Computed values

| formula | symmetry | method | remark | energy of mixing from CoNi and CoFe in the P-6m2 structure [meV/atom] |
|---|---|---|---|---|
| Co2FeNi | #25 | RPA@PBEsol | doubtful: it includes the strain energy of another functional's geometry | -98.21 |